monoclinic SSc<sub>2</sub>Se<sub>3</sub>Y<sub>2</sub> (Pm), -3% biaxial strain in the (001) plane by HSE06 -> theoretical band gap 0.0 eV